Simulation summary

1. bare W(110), MoCl5 adsorbed on a full inhibitor layer of tris(dimethylamino)(methyl)silane (bound by SiMe(NMe2)3 → SiC5H15N2* + C2H6N*; 1.3 per nm²), less one molecule per cell,, 1.48 nm² cell: r2SCAN+rVV10 closest approach of the molecule's Cl to any surface W atom 2.44 Å, closest approach of the molecule's Mo to any surface W atom 2.69 Å, z(Mo, precursor) − z(top heavy atom, undisturbed layer) -1.6 Å, total Bader charge of the adsorbed molecule -1.97 e